Computed values

r²SCAN gives a nitrogen dopant on a carbon site (NC) (site 4 of 8) in Nb3Si5C8 in P3m1 (12.5% N doping) a unit-cell parameter a of 3.152 Å, a c-axis length of 21.80 Å, an average distance from the dopant site to its 4 nearest neighbors of 1.949 Å and a change in average atomic volume of -1.077 %.
r²SCAN predicts that Ti2SnO6 in P-31m has a calculated largest spacing between adjacent energy levels near the Fermi level of 2.398 eV and a calculated energy of the lowest unoccupied state relative to the highest occupied state of 2.398 eV.
PBEsol+D3(BJ) predicts that a silver dopant on a zinc site (AgZn) in zinc-blende ZnS (substitution level 1/27) (remark: doubtful: it includes the strain energy of another functional's geometry) has an energy of substitution of 2.5 eV.
r²SCAN+rVV10+SOC predicts that ordered Hf0.6Zr0.2Ti0.2N in R3m has a near-Fermi-level density of states (DOS, window half-width ≈ 0.4 eV) of 0.320 states/eV per atom.